* C (space group Fd-3m), Re on C's site, charge +1, spin 1, about Td symmetry, nucleus: C with 4 C at 1.52 to 1.54 Å, 5.06 Å from the atom with the most spin, mean of 12 alike: r2SCAN on HSE06 geometries (remark: in a test radical the isotropic part was over 25% off the all-electron value) carbon-13 contact hyperfine coupling 0.99 MHz, anisotropic ¹³C HFC A_aniso (A∥ = A_iso + 2A_aniso) 0.19 MHz